Computed values

- surface step Al(CH3)2* + TiF4* → Al(CH3)2F* + TiF3* on the aluminum-terminated (110) face of Al3Ti: rev-vdW-DF2 (remark: this method missed its lab check; the saddle has no imaginary mode on a rigid slab) energy barrier measured from the isolated adsorbed reactants 0.63 eV
- Ar + Ti system (two neutral atoms in free space), lowest-energy spin-unrestricted solution found: scalar-relativistic MP2 (remark: unlike r2SCAN's) net number of unpaired electrons at 2.6 Å 2, net number of unpaired electrons at 2.8 Å 2, net number of unpaired electrons at 3 Å 2
- gas-phase dissociation MoCpH(CO)2 → MoCp(CO)2 + H: ωB97M-V//ωB97X-D3(BJ) (remark: not checked against measurements; a ground state's spin is unsure) bond dissociation energy at 0 K 2.72 eV
- W_Ga + H near the interface of amorphous HfO2 on amorphous InGaZnO4, 2.8 Å into the a-InGaZnO4 from interface 1: r²SCAN (remark: one site in one model; this method missed its lab check) O-H bond distance, charge state +4 1.003 Å, harmonic O–H stretching wavenumber in charge state +4 2974 cm⁻¹, harmonic O-D stretching-mode wavenumber in the +4 charge state 2165 cm⁻¹